Calculated properties

DFT (PBEsol) run on (101) surface of α-cristobalite SiO2 with 4.9 Q³ silanols/nm², band of the symmetric C-H stretch of CH3 bonded to Hf (one mode per cell) at the reacting site after the step O-H* + Hf(MeCp)2Me(OMe) → O-Hf(MeCp)Me(OMe)* + MeCpH, in-plane cell area of 1.6 nm² (remark: such values missed their lab check in r2SCAN+rVV10; the product may have lower forms) finished: harmonic vibrational frequency = 2919 cm⁻¹